Simulation summary

HSE06 ΔSCF on r2SCAN geometries run on amorphous In-Ga-Zn oxide (In:Ga:Zn = 2:1:1), O atom (neighbours Ga at 1.86 Å (which has 4 O), Ga at 1.97 Å (5 O), In at 2.11 Å (6 O); 2.4 Å from the defect) at an O vacancy (charge 0; the missing O was bonded to 2 Ga and 1 Zn; nearest metals Zn at 1.5 Å, Ga at 1.6 Å, Ga at 2.3 Å, Ga at 2.5 Å and Ga at 3.4 Å) (remark: not checked against measurements; a learned potential made the glass) finished: ΔBE(O 1s) relative to the O mean in the defect-free film = 0.08 eV